Task: estimate the HSE06 hybrid DFT result for an oxygen vacancy near the a-SiO2/β-Ga2O3(010) interface (0.8 Å into the β-Ga2O3 from interface 1, at a site bonded to 2 Ga + 1 Si) (remark: one site in one model; this method missed its lab check).
Answer: isotropic Ga-69 hyperfine coupling of the atom with the most spin (charge state +1) 2449.4 MHz